DFT results

According to r2SCAN+rVV10, Ba2Zn11Mn2As2Te6Se6 (P2221) has a largest atomic moment of 3.92 μB, a magnetisation of 0.00 T and a lead of parallel spins over the best other order of -461 meV per magnetic atom. At the DFT (r2SCAN) level, Sr$_{2}$AlRuO$_{6}$ (Fm$\bar{3}$m) shows a largest atomic moment of 1.48 μB and a magnetisation of 0.00 T. According to DFT (r2SCAN), CuMn2Te2 (P4mm) has a largest atomic moment of 4.01 μB, a magnetisation of 0.00 T, a size of the spin polarisation at Fermi level of 0.00 % and a lead of parallel spins over the best other order of -110 meV per magnetic atom. According to r2SCAN+rVV10, AuRuF$_{7}$ (P2$_{1}$/c) has a largest atomic moment of 1.52 μB, a magnetisation of 0.00 T and a lead of parallel spins over the best other order of -29 meV per magnetic atom. At the DFT (r2SCAN) level, Co3In (P4/nmm) (remark: the magnetic order is undecided) shows a largest atomic moment of 1.96 μB, a magnetisation of 1.07 T, a size of the spin polarisation at Fermi level of 45 % and a lead of parallel spins over the best other order of 0.0 meV per magnetic atom. At the r2SCAN+rVV10 level, La2Co2S5 (C2/m) shows a largest atomic moment of 2.21 μB, a magnetisation of 0.00 T and a lead of parallel spins over the best other order of -110 meV per magnetic atom. According to r2SCAN+rVV10, La$_{2}$FeS$_{4}$ (Pbam) has a largest atomic moment of 3.42 μB, a magnetisation of 0.00 T and a lead of parallel spins over the best other order of -123 meV per magnetic atom. In the lab, NiFeVO4 (spinel, Fd-3m) shows a saturation moment per atom of 0.1 μB. According to r2SCAN+U, NiFeVO$_{4}$ (Imma) (remark: the magnetic order is undecided) has a largest atomic moment of 3.42 μB, a magnetisation of 0.79 T and a lead of parallel spins over the best other order of -22.7 meV per magnetic atom.